Computed values

[r²SCAN+rVV10] higher manganese silicide Mn4Si7: formation energy from the elements = -0.28 eV per atom [experimental value: formation enthalpy -73.7 kcal/mol (tetragonal, 298 K)]
[PBEsol] CoO2 (Pnnm, orthorhombic): mean linear thermal expansion coefficient at 300 K (full QHA, PBEsol) = 6.9 ppm/K, fraction of the positive contribution to thermal expansion canceled by modes with negative Grüneisen parameters at 300 K (PBEsol) = 0.00 %
[Boltzmann equation in r²SCAN] Ru4Os5Ga3Al3Si9 (P-1, triclinic), temperature: 300: average frequency-normalised phonon linewidth at 300 K (Boltzmann transport, r2SCAN) = 1.06 %, off-diagonal fraction κOD/κL at 300 K (BTE, r2SCAN) = 8.76 %
[r²SCAN+U] CuMg5O6 (C2/m, monoclinic): net spin moment = 0.00 μB/atom
[r²SCAN+U, with HSE06's ε∞] MgNiP2O7 (P1, triclinic): maximum longitudinal piezoelectric voltage coefficient = 95.4 mV m/N, largest squared coupling factor of the longitudinal thickness mode = 5.1 %
[r²SCAN+rVV10] (OF2)(SF6) (P1, triclinic): shear modulus G = 5 GPa, Young's modulus (Y) = 13 GPa
[r2SCAN] CuNb3O8 (P1, triclinic), temperature: 300: largest principal value of the r2SCAN BTE lattice thermal conductivity tensor at 300 K = 6.05 W/mK, average LTC at 300 K excluding isotope scattering, from r2SCAN Boltzmann transport calculations = 4.34 W/mK, Γ_4ph/Γ_total of heat-carrying phonons at 300 K (r2SCAN, BTE) = 11.7 %, cutoff MFP giving half of the total lattice thermal conductivity at 300 K by the BTE with the r2SCAN meta-GGA = 6.2 nm, r2SCAN-BTE κl ∥ a at 300 K = 5.82 W/mK, component of the lattice thermal conductivity tensor along b at 300 K (DFT-r2SCAN, BTE) = 5.60 W/mK
[r2SCAN] TlAuS (Cmce): density = 9.22 g/cm3, energy above the convex hull of competing phases = 41 meV/atom, atomization energy per atom = 3.12 eV per atom